Computed values

According to PBE, MnFe2Pd4Ni5 (Pmm2) has a density of states N(E) averaged over approximately EF ± 0.4 eV of 0.762 states/eV per atom, a degree of spin polarisation around EF of -47.78 % and a largest on-site spin moment of 3.617 μB.

At the LDA level, Sn2GeSeTe2 (P-3m1, trigonal) (biaxially strained by -1.5% in the (10-10) plane, cell otherwise fixed) shows a theoretical band gap Eg of 0.0 eV.